First-principles data

GeSe, nanosheet, two layers, turned 180°, Ge over Ge by LDA → binding energy of the two layers 0.238 J/m²
SnZnSe₂, nanosheet, two layers, turned 180°, Se over Se by LDA → binding energy of the two layers 0.143 J/m²
WSeTe, nanosheet, two layers, turned 180°, Te over Se by PBE+D3(BJ) → binding energy of the two layers 0.392 J/m²
InGaSeTe, sheet, two layers, turned 180°, Te over a hollow by r2SCAN+D3(BJ) → binding energy of the two layers 0.243 J/m²